DFT results

| crystal | space group | case | method | remark | top optical phonon [cm-1] |
|---|---|---|---|---|---|
| Ca4NPTe | Cmcm, #63 | - | PBEsol | without LO-TO splitting | 498 |
| MnCo | Pmma, #51 | -0.5% biaxial strain in the (001) plane | MEAM (force field) | without LO-TO splitting | 259 |